| compound | symmetry | system | theory | remark | electron affinity (EA) [eV] |
|---|---|---|---|---|---|
| Bi3SbS2Te4 | Pm | isolated sheet, 2-layer slab | LDA | doubtful | 4.8 |
| RbC | Pnma | (010) surface, 9.4 Å film | HSE06 | - | 0.7 |
| CsVO3 (cesium vanadium trioxide) | Pbcm | (010) facet, 6.1 Å thick layer | LDA | - | 3.0 |
| Cu2ZnGeS2Se2 (110) surface | Pmn21 | 10.0 Å thick layer | WC | - | 4.1 |
| CdZn2Se3 | Cc | (010) surface, 18.4 Å film | HISS | - | 3.9 |
| HgGeSe (010) surface | P21/m | 9.9 Å thick layer | r²SCAN | - | 4.0 |
| InAl2NAs2 | - | thin film exposing the (11-20) face, approximately 8 Å thick, indexed in the unit cell of the ordered structure | PBEsol+D3(BJ)-ATM+SOC | - | 4.4 |
| HfSnO4 | - | thin film exposing the (001) face, thickness: approx. 10 Å, indexing: ordered cell, substitution: S for outermost O | PBEsol | - | 5.7 |
| InSnBr3 (0001) surface | R-3 | 14.2 Å thick layer | WC | - | 2.7 |
| Ca6Sn2O (10-10) surface | P-3m1 | 11.9 Å thick layer | PBEsol | - | 3.4 |
| In2HfO5 | - | thin film exposing the (001) face, approximately 11 Å thick, indexed in the unit cell of the ordered structure | HSE06 | - | 3.5 |
| SrNi2ZnF8 (010) surface | Cmmm | 10.5 Å thick layer | HSEsol | - | 3.0 |